Calculated properties

GGA-PBEsol run on H2 S1 Sc2 Se1 (space group P-3m1) finished: electron effective mass m* = 0.24 m0
GGA-PBEsol run on Lu1 Na1 O6 P2 (space group R3) finished: electron effective mass m* = 0.98 m0
LDA run on In2Ga3N5 (space group Imm2) finished: electron effective mass m* = 0.08 m0
LDA run on ordered Sr0.5Ca0.5Cl2 (space group P4/nmm), 2/2 superlattice (remark: doubtful) finished: electron effective mass m* = 0.80 m0
MS-B86bl run on Ca1 Hf1 O6 Pb1 Zr1 (space group Cm) (remark: doubtful) finished: electron effective mass m* = 0.53 m0
HSE06 run on La1 Nb1 O6 Sr1 Zn1 (space group P1) (remark: doubtful) finished: electron effective mass m* = 2.03 m0
r²SCAN run on CaBe5P4 (space group P-3m1) finished: electron effective mass m* = 0.50 m0
rVV10 run on Al1 F1 Hg1 S1 (space group P3m1) finished: electron effective mass m* = 0.32 m0
r2SCAN+rVV10 run on Bi1 Nb1 O6 Sr2 (space group C2/m) finished: electron effective mass m* = 0.50 m0
LDA run on Hf1 N2 O1 Zr1 (space group I4mm) (remark: doubtful) finished: electron effective mass m* = 0.32 m0
GGA-PBEsol run on Cs2PoBrCl5 (space group I4mm) finished: electron effective mass m* = 0.58 m0
LDA run on Br4 Cl2 Rb2 Ti1 (space group C2/m) (remark: doubtful) finished: electron effective mass m* = 2.21 m0
LDA (VWN) run on Se3 Y2 (space group R-3c) finished: electron effective mass m* = 0.86 m0
HSE06 run on Mg2TaN3 (space group C2/c) finished: electron effective mass m* = 0.58 m0
r²SCAN run on SrCa2Al2As4 (space group C2/m) finished: electron effective mass m* = 0.34 m0
LDA run on ordered K0.5Rb0.5AlTe2 (space group P2/m) finished: electron effective mass m* = 0.68 m0
LDA run on Ca1 O1 S3 Sb2 (space group Cm) finished: electron effective mass m* = 0.48 m0
r2SCAN+D3(BJ) run on ordered Hg0.2Mg0.8S0.2Te0.8 (space group R3m) finished: electron effective mass m* = 0.15 m0
r²SCAN run on N2 Si1 Zn1 (space group R3m) finished: electron effective mass m* = 0.25 m0
SCAN+rVV10 run on BeAu2Br4 (space group I-42m) finished: electron effective mass m* = 0.24 m0
MS-PBEl run on Cs3AgAuI (space group I4/mmm) finished: electron effective mass m* = 0.42 m0
SOGGA11 run on Ba2 O9 Sr1 W2 (space group R-3m) finished: electron effective mass m* = 1.00 m0
optB88-vdW run on ordered SiS0.5Se1.5 (space group C2) finished: electron effective mass m* = 0.52 m0
r²SCAN run on Cd2 Hg1 S1 Se1 Te1 (space group C2) finished: electron effective mass m* = 0.06 m0